Sc4Se2TeS3, sheet; GGA-PBEsol; enthalpy of mixing from the two-dimensional end members Sc2SeTe2 and Sc2SeS2 of the same structure type: 4.318 meV/atom